First-principles data

DFT (r2SCAN) predicts that Nd₃IrO₇ [Pm] has a ⟨μ_spin(Ir)⟩ including induced moments of 2 Bohr magnetons.